r²SCAN predicts that LiCa2Pd3 (space group R-3m) has a formation enthalpy of -0.64 eV atom⁻¹. r²SCAN predicts that Al1 Ca2 O4 (space group I4/mmm) has a maximum atomic magnetic moment μ_max of 0.25 μB, a saturation magnetic polarisation J_s of 0.15 T, an abs(P(E_F)) of 96 % and a FM stabilisation energy against the most favourable competing order of 10 meV per magnetic atom. rev-vdW-DF2 gives Na2N (space group Imm2) (no spin) a calculated E_g of 0.00 eV. Boltzmann equation in r2SCAN gives Cd2 S1 Se1 (space group I-42d) (temperature: 300, grain: 50) a r2SCAN BTE lattice thermal conductivity at room temperature, averaged over x, y and z of 7.86 W/(m·K), a minimum principal component of κ_ph(300 K) from the BTE at the r²SCAN level of 7.80 W/(m·K), an anisotropy factor κ_lat(max)/κ_lat(min) at room temperature from the BTE with the r2SCAN meta-GGA of 1.02, a r2SCAN BTE mode-averaged phonon linewidth normalized by frequency at room temperature of 2.23 %, an off-diagonal share of the lattice thermal conductivity at room temperature from r2SCAN Boltzmann transport of 1.72 % and a mean phonon thermal conductivity κ_ph at room temperature and 50 nm grain size calculated with the r2SCAN functional of 2.3 W/(m·K). r2SCAN+U gives Cu2 K2 O9 Se3 (space group P2_1/c) a K_0 of 55 GPa. HSE gives Al2 O9 Rh4 (space group P-3c1) a formation enthalpy of -1.60 eV atom⁻¹. r²SCAN predicts that the C2 Mg2 Re1(0 1 1) surface (space group Pnma) has a surface energy γ of 1.20 J/m2. r2SCAN+rVV10, from the Fermi surface gives Ag1 Au1 Hg1 (space group Ama2) a mean intraband plasma frequency of 8.09 eV. Boltzmann equation in PET-MAD, on a structure that the potential relaxed and DFT didn't gives Cu1 O3 Y1 (space group Pnma) (temperature: 300) a MLIP-BTE fraction of phonon thermal conductivity arising from intermode tunneling at room temperature of 3.44 %, a fractional four-phonon scattering rate Γ_4/Γ_tot of heat-carrying phonons at room temperature from the Boltzmann transport equation (BTE) using an ML interatomic potential of 5.3 %, a thermal-conductivity-weighted median phonon mean free path at room temperature from the BTE with a machine-learning interatomic potential of 22.7 nm, an aa component of the lattice thermal conductivity tensor at room temperature (phonon Boltzmann equation, ML interatomic potential) of 5.81 W/(m·K), a κ_L along b at room temperature (BTE, MLIP) of 12.81 W/(m·K) and a κ_ph ∥ c (300 K, BTE, ML potential) of 7.59 W/(m·K). HSEsol gives Cu1 P3 Si2 (space group Cmc2_1) an atomic volume of 17.6 Å³ per atom. r2SCAN+rVV10 predicts that Mg4Pd4GeSb3 (space group P-43m) has a formation enthalpy of -0.59 eV atom⁻¹. r2SCAN, from the optical spectrum gives Co2 Fe1 Si6 (space group P-3m1) a Drude plasma frequency of 4.73 eV. r²SCAN predicts that Ni2PdP (space group Cmcm) has a K_0 of 202 GPa. r2SCAN+rVV10 predicts that Cd2 Hg1 Se4 Zn1 (space group P-42m) has a formation enthalpy of -0.62 eV atom⁻¹. HSE gives HgZn3Se4 (space group Pmn21) a calculated E_g^dir of 1.70 eV and a calculated band-gap energy (incl. SOC) of 1.58 eV. r2SCANh, of the electrons alone, at long wavelengths gives F3 La3 N2 (space group C2/m) a linear birefringence of 0.306 and a n of 2.022.